Calculated properties

Q: What does r²SCAN give for Li2RhBeP2 (P-4m2)?
A: The density ρ is 3.84 g/cm3, the ΔE vs. competing phases is 163 meV/atom, the cohesive energy (E_coh) is 3.81 eV per atom and the electronic DOS g(EF) is 0.43 per eV per atom.

Q: What does r2SCAN+rVV10 give for AuAl (Pnma)?
A: The density ρ is 10.89 g/cm3, the ΔE vs. competing phases is -2 meV/atom, the cohesive energy (E_coh) is 4.16 eV per atom and the electronic DOS g(EF) is 0.23 per eV per atom.
In experiments on AuAl (monoclinic B31, P21/m), the density is 10.7 g/cm³.

Task: estimate the rev-vdW-DF2 result for montroydite (mercury oxide).
Answer: density ρ 10.61 g/cm3
As measured, it has a density of 11.14 g/cm³ (montroydite, orthorhombic).

Q: What does r²SCAN give for Ra3Pd2PtCd3 (P-62m)?
A: The density ρ is 9.19 g/cm3, the ΔE vs. competing phases is 51 meV/atom, the cohesive energy (E_coh) is 2.86 eV per atom and the electronic DOS g(EF) is 0.31 per eV per atom.